Task: estimate the HSE06 result for CaMg₄SnBi₂ intermetallic (#38).
Answer: E_form -0.45 eV atom⁻¹

Q: What does r2SCAN give for the Ca₂TaSi₆N₁₁ (211) surface (#100) (remark: perhaps lowered by a distortion)?
A: The E_surf is 1.86 J m-2.

Q: What does r2SCAN give for AlBO3 (Cc) (remark: without LO-TO splitting)?
A: The highest-frequency Γ mode without LO–TO splitting is 1279 1/cm.

Task: estimate the HSE06 result for Mg₄Zr₁₅O₃₄ (magnesium zirconium oxide) (#2) (temperature: 300).
Answer: lattice thermal conductivity along the most conductive direction at 300 K from the Boltzmann transport equation with HSE06 2.07 W m⁻¹ K⁻¹, isotropic average of κl at 300 K in the absence of isotopic disorder (HSE06 Boltzmann transport calculation) 1.93 W m⁻¹ K⁻¹, four-phonon scattering fraction for heat-carrying phonons at 300 K (BTE, HSE06) 13.1 %, MFP below which phonons contribute 50% of κ_lat at 300 K (HSE06, BTE) 13.7 nm, aa component of the lattice thermal conductivity tensor at 300 K (phonon Boltzmann equation, DFT-HSE06) 1.76 W m⁻¹ K⁻¹ and bb component of the lattice thermal conductivity tensor at 300 K (BTE with HSE06 force constants) 2.02 W m⁻¹ K⁻¹

Task: estimate the r2SCAN result for LiIr₃O₈ (lithium iridium oxide) (#12).
Answer: shear elastic modulus 91 GPa and E 235 GPa

Q: What does r2SCAN give for SrNiSi₃ (strontium nickel silicide) (#107)?
A: The shear elastic modulus is 64 GPa and the E is 157 GPa.

Q: What does r2SCAN give for ZrCoGe (zirconium cobalt germanide) (#189)?
A: The bulk modulus B0 is 150 GPa.

Q: What does HSE06+TS (on r2SCAN+rVV10's structures) give for Pb₂TeI₂ (#166) (scheme: MBD-FI, parts: layers)?
A: The E_exf (HSE06+TS) is 11.3 meV Å⁻².

Task: estimate the r2SCAN result for MgPt2O4 (I41/a).
Answer: volumetric mass density 9.92 g cm⁻³, cohesive energy 4.71 eV atom⁻¹ and Fermi-level density of states 0.455 per eV per atom

Task: estimate the r2SCAN result for EuTa₂O₆ (europium tantalum oxide) (#62).
Answer: total magnetic moment per atom 0.00 μB per atom

Task: estimate the r2SCAN+rVV10 result for the (112) surface plane of Ti₅SnTe₂ (titanium tin telluride) (#140).
Answer: E_surf 1.32 J m-2

Task: estimate the r2SCAN result for the (116) surface plane of LiGe (lithium germanide) (#141).
Answer: E_surf 0.56 J m-2

Task: estimate the r2SCAN result for Y3Ga2Ge2 (Immm).
Answer: total magnetic moment per atom 0.00 μB per atom

Q: What does r2SCAN+U give for RhMoO₄ (rhodium molybdenum oxide) (#65)?
A: The shear elastic modulus is 105 GPa and the E is 279 GPa.

Q: What does r2SCAN+rVV10 give for La3Al2O7 (I4/mmm)?
A: The lowest plasma energy ħω_p over all polarisations is 0.51 eV, the ratio of the two largest principal plasma energies (smaller/larger) is 1, the flat-surface absorptance averaged over the solar spectrum is 81 %, the visible light transmittance of a film 10 nm thick is 84 %, the localised surface plasmon Q factor (−ε1/ε2) for 633 nm light is 0.00 and the power reflection coefficient at 633 nm is 13 %.

Task: estimate the r2SCAN+rVV10 result for KBiSe₂ (potassium bismuth selenide) (#166).
Answer: E_form -0.93 eV atom⁻¹